## orthorhombic Li2MgBr4 [Cmmm, No. 65]
WC results
enthalpy of formation: -1.77 eV/atom